First-principles data

We ran DFT-PBEsol on the (11-20) surface of HgMgTe2 (space group R3m) (4.6 Å film) and found that its electron affinity is 3.52 eV. We ran DFT-HSE06 on the (100) surface of NaLaTiO4 (space group P4/nmm) (3.7 Å film) and found that its electron affinity is 1.43 eV. We ran HSEsol on the (010) surface of CsRb2LaF6 (space group C2/m) (10.5 Å film) and found that its electron affinity is 1.66 eV. We ran DFT (LDA) on a two-dimensional (2D) nanosheet of monoclinic BiSb3Te6 (space group Pm, monoclinic) (2 layers) and found that its electron affinity is 4.64 eV. We ran DFT-r2SCAN on a (010)-oriented orthorhombic Na4LiI5 surface (space group Immm, orthorhombic) (12.7 Å film) and found that its electron affinity is 1.67 eV. We ran HISS on a (110)-oriented monoclinic Lu2Zr2O7 surface (space group C2/m, monoclinic) (10.9 Å film) and found that its electron affinity is 2.42 eV. We ran DFT-HSE06 on a (010)-oriented monoclinic Pb6S2SeTe3 surface (space group C2/m, monoclinic) (6.6 Å film) and found that its electron affinity is 4.27 eV. When a (11-20)-oriented rhombohedral CaLaAsSe surface (space group R3m, rhombohedral) (12.8 Å film) is calculated with HISS, the electron affinity is 2.87 eV. When a (001)-oriented monoclinic Li3Ba2NbN4 surface (space group C2/c, monoclinic) (14.3 Å film) is calculated with DFT-r2SCAN, the electron affinity is 1.06 eV. When a (010)-oriented baddeleyite-type scandium oxyfluoride surface (7.7 Å film) is calculated with DFT-r2SCAN, the electron affinity is 0.83 eV. When the (010) surface of Zr3TiO8 (space group Cmmm) (10.2 Å film) is calculated with DFT (LDA), the electron affinity is 5.46 eV. We ran DFT-r2SCAN on a (11-20)-oriented trigonal KLiHgF6 surface (space group P312, trigonal) (5.4 Å film) and found that its electron affinity is 7.39 eV. We ran DFT-PBEsol on the (11-20) surface of LaAgSeTe (space group R-3m) (7.1 Å film) and found that its electron affinity is 3.13 eV. When a (100)-oriented orthorhombic Cu2GeSSe2 surface (space group Cmc21, orthorhombic) (17.3 Å film) is calculated with vdW-DF2, the electron affinity is 4.84 eV. We ran DFT-HSE06 on the (110) surface of MgCN2 (space group I-42d) (9.5 Å film) (remark: doubtful: the cells may differ in a second way, such as a distortion that only some of them made, so their differences needn't come from the stated change) and found that its electron affinity is 1.93 eV. When a sheet of InSbSe3 is calculated with DFT-PBEsol (remark: doubtful), the electron affinity is 4.63 eV.